How well do first-principles methods describe L12 UIr3?

### Resistivity at 300 K
| source | value | notes |
|---|---|---|
| r²SCAN | 30.06 μΩ cm | calculated |
| lab | 34 μΩ cm | AuCu3 type, polycrystal, 300 K, residual resistivity subtracted |

### Band gap
| source | value | notes |
|---|---|---|
| TM | 0.00 eV | calculated |
| LDA+SOC | 0.00 eV | calculated |
| MVS | 0.00 eV | calculated |
| r²SCAN | 0.00 eV | calculated |
| HISS | 0.00 eV | calculated |
| LDA | 0.00 eV | calculated |
| PBEsol | 0.00 eV | calculated |
| PBE | 0.00 eV | calculated |
| r2SCAN+SOC | 0.00 eV | calculated |
| HSEsol | 0.00 eV | calculated |
| HSE06 | 0.00 eV | calculated |
| rSCAN | 0.00 eV | calculated |
| lab | 0 eV | AuCu3 type, a metal, no gap |